First-principles data

## Ca₃S₅O [#44]
MACE-MPA-0 (machine-learned potential) results
average volume per atom: 23 Å³ per atom

## MnBiO₄ [#65]
PET-OMat-S (machine-learned potential) results
average volume per atom: 13 Å³ per atom